[GGA-PBEsol] AgSbSe [Pnma], +1.6% uniaxial strain along [001]: mean atomic volume = 28.5 A^3/atom